DFT results

- wurtzite gallium mononitride (P6$_3$mc), Zn$_{\mathrm{Ga}}$–Sc$_{\mathrm{Ga}}$ pair, charge 0, spin 1/2, about Cs symmetry, nucleus: Ga with 4 N at 1.94 to 1.95 Å, 4.43 Å from the atom with the most spin, mean of 2 alike: HSE06 (remark: the sign means little, as η is near 1) C$_Q$(⁶⁹Ga) -2.61 MHz, asymmetry parameter of the electric-field-gradient (EFG) tensor 0.91
- beta-gallium sesquioxide, V$_{\mathrm{O}}$–Li$_{\mathrm{Ga}}$ pair, charge +1, spin 1/2, on the Ga site with 4 O at a mean 1.84 Å and the O site with 3 Ga at a mean 1.91 Å, about C1 symmetry, nucleus: Ga with 4 O at 1.83 to 1.86 Å, 3.32 Å from the atom with the most spin: HSE06 C$_Q$(⁶⁹Ga) 16.7 MHz, asymmetry parameter of the electric-field-gradient (EFG) tensor 0.89, N↑ − N↓ in the atom's Voronoi cell -0.002 electrons, N$_s$↑ − N$_s$↓ in the atom's PAW sphere -0.001 electrons, net p-electron spin within the atom's projector augmented-wave sphere -0.002 electrons, d contribution to the site's PAW-sphere spin magnetisation 0.001 electrons
- θ-aluminum(III) oxide, Mg$_{\mathrm{Al}}$–Ga$_{\mathrm{Al}}$ pair, charge 0, spin 1/2, on the Al site with 4 O at a mean 1.77 Å and the Al site with 6 O at a mean 1.93 Å, about C1 symmetry, nucleus: Ga with 4 O at 1.82 to 1.84 Å, part of the defect, 4.23 Å from the atom with the most spin: HSE06 (remark: HSE06, which gave the structure, may spread the hole too far) C$_Q$(⁶⁹Ga) 17.0 MHz, asymmetry parameter of the electric-field-gradient (EFG) tensor 0.85, N↑ − N↓ in the atom's Voronoi cell 0.000 electrons